DFT-PBEsol run on Al3 As4 Ga1 (Amm2), +3% axial strain along [100] at fixed cross-section (remark: doubtful) finished: isotropically averaged refractive index n(λ → ∞) = 3.299 [measured: Al0.75Ga0.25As (alloy, F-43m): refractive index 3.08 (film, at 1310 nm, m-line grating coupling)]